an unsupported (101) nanosheet comprising 8 cationic layers of orthorhombic Pca21-ZrO2 (polar axis c, with 4 H2O taken up on each face and 1 × (H⁺ taken off on the positive face and H⁺ added on the negative face) per 37 Å² cell) was studied in LDA on r²SCAN+rVV10 geometries (remark: not checked against measurements; the bare film is only metastable), where its energy change per cell on H2O uptake, relative to the bare film (negative if favourable) equals -14.199 eV.

Within HSE06 on r²SCAN+rVV10 geometries, a free-standing (110) film of 6 cation layers cut from tetragonal (P42/nmc) HfO2 (indexed on a 3.6 × 3.6 × 5.2 Å cell, with 2 NH3 taken up on each face per 26 Å² cell) (remark: not checked against measurements; it may have no barrier to the lower form; the bare film was held to its symmetry; only metastable) is found to have an integral adsorption energy per NH3, starting from the uncovered film (negative for exothermic uptake) of -0.650 eV.

Within r²SCAN+rVV10, a free-standing (001) film of 6 cation layers cut from antipolar orthorhombic (Pbca) Hf0.5Zr0.5O2 (indexed on a 10.0 × 5.2 × 5.1 Å cell, Hf and Zr in alternate planes, with 2 HF taken up on each face per 53 Å² cell) (remark: not checked against measurements; the bare film is only metastable) is found to have an integral adsorption energy per HF, starting from the uncovered film (negative for exothermic uptake) of -2.986 eV.